Calculated properties

With r²SCAN, we obtain for BFeIr2 (Pnma) a V/N of 11.8 Å3/atom.

Calculations on Cd4GaSbTe4 (R3m) with r2SCAN+D3 yield a V/N of 33.3 Å3/atom.

With r²SCAN, we obtain for Li4O4Sn (Cmcm) a V/N of 10.4 Å3/atom.

With r²SCAN, we obtain for NbSbO4F2 (I212121) a V/N of 18.1 Å3/atom.

Calculations on Br5LaLiNa3 (R3m) with HSEsol yield a V/N of 24.8 Å3/atom.

Calculations on BaCaO4Th (Pmc21) with r²SCAN yield a V/N of 17.2 Å3/atom.

Calculations on Na2GaBO4 (I-4) with r²SCAN yield a V/N of 10.6 Å3/atom.

With r2SCAN+U+rVV10, we obtain for Br2Cl4TcV (C2) a V/N of 24.4 Å3/atom.

With r2SCAN+D4, we obtain for Br3H5NP (P-1) a V/N of 17.4 Å3/atom.

With optB86b-vdW, we obtain for BiClHgO2 (P4/nmm) a V/N of 17.8 Å3/atom.

With PBE, we obtain for Ge4Te2SeS (R3m) a V/N of 25.2 Å3/atom.

Calculations on Co2La3O7 (Imm2) with r2SCAN+U yield a V/N of 12.8 Å3/atom.

With r²SCAN, we obtain for CrMnS2 (R-3m) a V/N of 16.7 Å3/atom.

Calculations on CrNi3SiTi (R3m) with r²SCAN yield a V/N of 12.1 Å3/atom.

With PBE, we obtain for LiMoNO (P63mc) a V/N of 9.4 Å3/atom.

With r2SCAN+U, we obtain for CoLi2O3 (Fddd) a V/N of 7.9 Å3/atom.